DFT results

PBEsol predicts that Y2ScInN4 [R3m] (+1.5% shear strain between [1-100] and [0001]) has a mean nearest-neighbour distance of 2.327 angstrom, a shortest Sc–X distance (X in the first shell) of 2.259 angstrom and a d_max from Sc to its first coordination shell of 2.346 angstrom. HSE06@PBE predicts that monoclinic CaLa2ZrO6 [P2_1/c, monoclinic] has a theoretical lowest direct band-gap energy E_dir of 5.201 eV. r²SCAN gives monoclinic Ge4SSe7 [C2, monoclinic] (+1% biaxial strain parallel to (010)) a theoretical lowest direct band-gap energy E_dir of 2.298 eV. PBEsol gives monoclinic Sn3Ge2Si [Cm, monoclinic] a ΔEf of 0.1 eV/atom.